{"compound": "Pt2Cu3Bi2Sb4", "space_group": "P-3m1", "method": "r²SCAN+D4", "formation enthalpy [eV per atom]": -0.16}
{"compound": "CsRb3InHf2ZrSbO12", "space_group": "P3m1", "method": "PBEsol", "formation enthalpy [eV per atom]": -2.40}
{"compound": "Cu2PtGa", "space_group": "P4/mmm", "method": "r²SCAN+rVV10", "formation enthalpy [eV per atom]": -0.34}
{"compound": "Ti2Co2SnTe", "space_group": "P-4m2", "method": "r²SCAN+rVV10", "formation enthalpy [eV per atom]": -0.56}
{"compound": "CsTlMgSnO4", "space_group": "P4/nmm", "method": "HSE06", "formation enthalpy [eV per atom]": -1.50}
{"compound": "Zr2N2Te", "space_group": "P-3m1", "method": "r2SCAN", "formation enthalpy [eV per atom]": -1.65}
{"compound": "Ag2HgGeTe2S2", "space_group": "C2", "method": "r²SCAN+rVV10", "formation enthalpy [eV per atom]": -0.17}
{"compound": "Ca2CuAlAs2Se", "space_group": "P2/m", "method": "r2SCAN", "formation enthalpy [eV per atom]": -1.22}
{"compound": "Cs3C14", "space_group": "R-3", "method": "r²SCAN+rVV10", "formation enthalpy [eV per atom]": -0.04}
{"compound": "Zn2Sn3Sb2O13", "space_group": "P-1", "method": "r2SCAN", "formation enthalpy [eV per atom]": -1.69}
{"compound": "TiVO4", "space_group": "C2/m", "method": "r²SCAN+U", "formation enthalpy [eV per atom]": -2.88}
{"compound": "In3SbSe3", "space_group": "Pm", "method": "r²SCAN+rVV10", "formation enthalpy [eV per atom]": -0.49}